[r2SCAN meta-GGA] BaAlSiH (space group P3m1): bulk over shear modulus = 1.28, longitudinal sound speed = 5.36 km/s, transverse sound speed = 3.32 km/s, mean sound speed = 3.66 km/s, Debye temperature = 393 K, minimum lattice thermal conductivity = 0.87 W/(m K)
[HSE06 hybrid DFT] La6 S5 (space group C2/m): calculated band gap = 0.00 eV
[r2SCAN meta-GGA] FeNi (space group C2/m): nearest neighbours (Fe–Ni) = 2.46 Å
[r2SCAN meta-GGA] Hf1 Li4 Pa3 Se8 (space group R3̄m): states at Fermi level with spin-orbit coupling = 0.37 per eV per atom
[r2SCAN meta-GGA] Zr6IrPd (space group I4/mmm): states at Fermi level with spin-orbit coupling = 0.89 per eV per atom
[r2SCAN meta-GGA] WMo2 (space group P-1): absorption of a small sphere in water (400 to 700 nm) = 9.2 μm²/μm³, absorption of a small sphere in water (700 to 1350 nm) = 4.9 μm²/μm³
[r2SCAN meta-GGA] Si1 Ti3 (space group Pm3̄m): interband ε2 (3 eV) = 13, interband ε2 (5 eV) = 12
[r2SCAN meta-GGA] Ga4 Ir1 Zn1 (space group I4/mcm): mean Bader charge (Ir) = -1.40 e, mean Bader charge (Zn) = 0.32 e, mean Bader charge (Ga) = 0.27 e
[r2SCAN+rVV10] C₈H₇N₃S₂ (space group P2₁2₁2₁): mean Bader basin volume (C) = 9.4 Å³, mean Bader basin volume (H) = 4.5 Å³, mean Bader basin volume (N) = 14.0 Å³, mean Bader basin volume (S) = 30.0 Å³
[r2SCAN+rVV10] Ba2C2At (space group C2/c): unscreened plasma energy of free electrons = 2.27 eV, least unscreened plasma energy over polarisations = 1.28 eV, lowest plasmon = 1.85 eV, width of clear window above plasmon = 2.16 eV, sunlight absorbed by an opaque piece = 73 %, daylight through a 10 nm film = 81 %
[r2SCAN meta-GGA] Ir3 Pt3 Zr10 (space group P6̄2m): reflectance (450 nm) = 49 %, reflectance (550 nm) = 56 %, reflectance (633 nm) = 56 %, reflectance (650 nm) = 56 %
[r2SCAN+rVV10] SrGdAuTe2Se (space group Cmcm): nearest neighbours (Au–Se) = 2.68 Å, nearest neighbours (Au–Te) = 2.74 Å, nearest neighbours (Gd–Se) = 2.95 Å, nearest neighbours (Sr–Se) = 3.15 Å